With HSE06 (partly with r2SCAN force constants) + T-matrix and Boltzmann transport, we obtain for interstitial Al in 3C-SiC (F-43m) (charge +3, no free-carrier scattering, 1e20 defects/cm³, 300 K, relaxation-time approximation) (remark: the same calculation in r2SCAN missed its lab check on dopants that give free carriers; the defect's scattering is probably a little low; may not be converged in the phonon mesh) a phonon frequency (below which 50% of the heat is carried) of 3.4 THz and a phonon mean free path (below which 50% of the heat is carried) of 1000 nm.